{"formula": "Ba3Ca4H12BrCl", "sg": "P-6", "xc": "DFT-r2SCAN", "formation energy per atom [eV atom⁻¹]": -0.92}
{"formula": "RhPdCu2ZnAl3", "sg": "R3m, No. 160", "xc": "DFT-HSE06", "theoretical energy band gap [eV]": 0.00}